Simulation summary

K3I6Br [C2/m]; r2SCAN+rVV10; density: 3.86 g/cm3; ΔE vs. competing phases: 61 meV per atom; E_coh: 2.33 eV per atom
CsBa2Ta3O10 [P4/mmm]; PBE; density: 7.18 g/cm3; ΔE vs. competing phases: -8 meV per atom; E_coh: 6.66 eV per atom
MoIr3 [Pm-3m]; PBE; density: 19.03 g/cm3; ΔE vs. competing phases: 69 meV per atom; E_coh: 7.35 eV per atom; density of states at the Fermi level: 0.81 per eV per atom
Ta2CoBe3 [P6_3/mmc]; r2SCAN; density: 10.61 g/cm3; E_coh: 5.57 eV per atom; density of states at the Fermi level: 0.56 per eV per atom
CsFeF4 [I4_1/a]; r2SCAN+U; density: 3.59 g/cm3; ΔE vs. competing phases: 106 meV per atom
rhombohedral K2LiAlF6 [R-3m]; r2SCAN; density: 3.04 g/cm3; ΔE vs. competing phases: -29 meV per atom; E_coh: 4.70 eV per atom [expt.: K2LiAlF6 (high-temperature form, P3m1): density = 2.996 g/cm³ (single crystal, directly measured density)]
Ba6V2W2O17 [R3m]; r2SCAN; density: 6.34 g/cm3; ΔE vs. competing phases: 55 meV per atom; E_coh: 6.13 eV per atom
CuBrCl5 [P-1]; r2SCAN+rVV10; density: 2.68 g/cm3; ΔE vs. competing phases: 75 meV per atom; E_coh: 2.10 eV per atom
Li4Fe3TiO8 [C2/m]; r2SCAN+U; density: 4.18 g/cm3; ΔE vs. competing phases: 41 meV per atom
K2CoI3F [Cm]; r2SCAN+U; density: 3.11 g/cm3; ΔE vs. competing phases: 57 meV per atom
TlAgCdTe2 [Pnma], nonmagnetic calculation; r2SCAN+rVV10; density: 7.18 g/cm3; E_coh: 2.66 eV per atom
U2Ni12P7 [P-6]; r2SCAN; density: 8.96 g/cm3; ΔE vs. competing phases: 13 meV per atom; E_coh: 5.01 eV per atom; density of states at the Fermi level: 0.80 per eV per atom
Au3SeCl [R3m]; r2SCAN+rVV10; density: 9.44 g/cm3; ΔE vs. competing phases: 193 meV per atom; E_coh: 3.10 eV per atom
K8Ni2Mo3O16 [C2]; r2SCAN+U; density: 2.88 g/cm3; ΔE vs. competing phases: 49 meV per atom
HgO [Pm-3m]; r2SCAN+rVV10; density: 13.81 g/cm3; ΔE vs. competing phases: 438 meV per atom; E_coh: 1.81 eV per atom; density of states at the Fermi level: 0.26 per eV per atom [expt.: HgO (Pnma): density = 11.14 g/cm³ (298 K), cohesive energy = 401.32 kJ/mol (enthalpy of atomisation at 298.15 K)]
LiTa2WB6 [P-1]; PBE; density: 10.65 g/cm3; ΔE vs. competing phases: 18 meV per atom; E_coh: 6.91 eV per atom; density of states at the Fermi level: 0.25 per eV per atom
Cs2PtAs2 [Cmcm]; r2SCAN; density: 6.15 g/cm3; ΔE vs. competing phases: 223 meV per atom; E_coh: 2.99 eV per atom; density of states at the Fermi level: 0.66 per eV per atom
Sr2LaVO6 [Cmc2_1]; PBE; density: 4.55 g/cm3; ΔE vs. competing phases: -15 meV per atom; E_coh: 6.17 eV per atom
Na2PtCl6 [Fm-3m]; r2SCAN+rVV10; density: 3.53 g/cm3; ΔE vs. competing phases: 76 meV per atom; E_coh: 3.11 eV per atom
Y6Cu3Si7Br2 [P3m1]; PBE; density: 4.60 g/cm3; ΔE vs. competing phases: 44 meV per atom; E_coh: 4.78 eV per atom; density of states at the Fermi level: 0.32 per eV per atom
LaAuZn [Pnma]; PBE; density: 9.57 g/cm3; ΔE vs. competing phases: -28 meV per atom; E_coh: 3.48 eV per atom; density of states at the Fermi level: 0.56 per eV per atom
Cs2WBr6 [P4/mmm]; r2SCAN+rVV10; density: 5.20 g/cm3; ΔE vs. competing phases: 153 meV per atom; E_coh: 3.26 eV per atom; density of states at the Fermi level: 0.27 per eV per atom
Ca2BN2Cl [R-3m]; r2SCAN; density: 2.44 g/cm3; ΔE vs. competing phases: -48 meV per atom; E_coh: 5.29 eV per atom [expt.: Ca2BN2Cl (orthorhombic): density = 2.523 g/cm³ (from X-ray cell)]
SrCa2N2 [C2/m]; r2SCAN; density: 3.45 g/cm3; ΔE vs. competing phases: 32 meV per atom; E_coh: 3.94 eV per atom